{"compound": "MoS2", "system": "two-dimensional crystal", "method": "PBE", "IP [eV]": 5.9}
{"compound": "LaYO3", "space_group": "#156", "method": "PBE", "volume [A^3/atom]": 15}